crystal & case & theory & remark & result \\
\hline
strontium-doped HfO2, monoclinic P21/c polymorph, 6.25% cation-site substitution, 3.12% of O sites vacant as compensation & coherent with the (111) plane of the polar phase at 0% biaxial strain, in its own most stable orientation, one SQS supercell (Hf30Sr2O62) & r2SCAN+rVV10 & the monoclinic phase is strongly distorted & mean net Bader charge of Sr 1.60 e; mean net Bader charge of Hf 2.72 e; mean net Bader charge of O -1.37 e \\
strontium-doped ZrO2, monoclinic P21/c polymorph, 3.12% cation-site substitution, 1.56% of O sites vacant as compensation & coherent with the (001) plane of the polar phase at -1% biaxial strain, in its own most stable orientation, one SQS supercell (Zr31SrO63) & r2SCAN+rVV10 & - & mean net Bader charge of Sr 1.59 e; mean net Bader charge of Zr 2.67 e; mean net Bader charge of O -1.34 e \\
strontium-doped ZrO2, monoclinic P21/c polymorph, 6.25% cation-site substitution, 3.12% of O sites vacant as compensation & coherent with the (111) plane of the polar phase at +2% biaxial strain, in its own most stable orientation, one SQS supercell (Zr30Sr2O62) & r2SCAN+rVV10 & - & mean net Bader charge of Sr 1.59 e; mean net Bader charge of Zr 2.67 e; mean net Bader charge of O -1.34 e \\
vacancy-compensated Sr-doped Pca2₁ Hf0.5Zr0.5O2, Sr on 6.25% of cation sites and vacancies on 3.12% of O sites & (111) film, +2% biaxial strain, one Hf15Zr15Sr2O62 SQS & r2SCAN+rVV10 & - & mean net Bader charge of Sr 1.60 e; mean net Bader charge of Hf 2.72 e; mean net Bader charge of Zr 2.68 e; mean net Bader charge of O -1.36 e \\